Computed values

Q: What does revPBE give for the corundum-type In₂O₃ (0001) surface (9.7 Å thick)?
A: The E_vac − E_CBM is 4.8 eV.
Experiment gives In2O3 (Ia-3) an electron affinity of 4.5 eV.

Task: estimate the PW91 result for the PdPtTe₂ (112̄0) surface in R3m (8.0 Å thick) (remark: doubtful: it includes the strain energy of another functional's geometry).
Answer: γ_surf 0.6 J/m2

Q: What does DFT (PBE) give for the wurtzite AlN (101̄0) surface (13.5 Å thick)?
A: The mean NN distance is 1.861 angstrom, the slab thickness d between the centres of the outermost atoms is 11.66 angstrom and the closest atom–atom distance is 1.775 angstrom.

Task: estimate the DFT (PBE) result for the MnP-type ZrTe (0 0 1) surface (10.5 Å thick).
Answer: electron work function 3.8 eV

Q: What does SevenNet-l3i5 (machine-learned potential) give for a neutral platinum vacancy in Sn₂PtS₃Se₃ in Cm (supercell size: 36 atoms, reference: pure elements) (remark: doubtful: it includes the strain energy of another functional's geometry)?
A: The formation enthalpy is 3.9 eV.

Q: What does RPBE+D3 give for a neutral Al-on-As antisite (site 2 of 2) in Ga2Al4As2PSb3 in Pm (48-atom cell)?
A: The calculated largest eigenvalue gap in the neighborhood of the Fermi level is 0.229 eV and the calculated E_gap (HOMO-LUMO) is 0.000 eV.

Q: What does DFT (r2SCAN) give for RuCoAl₂ in Fm3̄m (remark: doubtful)?
A: The DOS near E_F (about ±0.4 eV) is 0.422 states/eV per atom.

Q: What does DFT (PBEsol) give for the (11-20) surface of BaMgC2O6 in R-3m (7.5 Å film)?
A: The γ_surf is 0.8 J/m2.

Q: What does DFT (LDA) give for ordered InSb₀.₂₅P₀.₇₅ in P4̄3m?
A: The formation energy is -0.1 eV atom⁻¹.

Task: estimate the DFT (LDA) result for the Hf (0001) surface in P6/mmm (16.2 Å thick).
Answer: γ_surf 1.9 J/m2

Q: What does DFT (r2SCAN) give for a neutral cobalt vacancy in spinel CoCr₂O₄ (supercell size: 28 atoms, reference: pure elements) (remark: doubtful)?
A: The formation enthalpy is 3.0 eV.

Q: What does DFT (PBEsol) give for a neutral rubidium self-interstitial in RbSn₂AsBr₂ in P6̄m2 (24 atoms per supercell)?
A: The maximum host-atom displacement is 2.324 angstrom.

Q: What does DFT (LDA) give for the CuZn (112̄0) surface in R3̄m (5.2 Å thick)?
A: The γ_surf is 1.6 J/m2.

Q: What does SCAN give for a cadmium dopant on a bismuth site in a sheet of SnBiSbSe₄ (1 in every 4 substituted) (remark: doubtful: it includes the strain energy of another functional's geometry)?
A: The substitution energy is -0.1 eV.

Q: What does MACE-MPA-0 (machine-learned potential) give for Sn3Ge4SiC2 in Cm?
A: The cell volume per atom is 21 Å³ per atom.

Q: What does DFT (PBE) give for a neutral Ge vacancy in Ti2SiGe in C2/m (under +2.4% of biaxial strain in the (001) plane (on the ordered crystal's own axes), 36-atom cell)?
A: The DOS near E_F (about ±0.4 eV) is 0.696 states/eV per atom.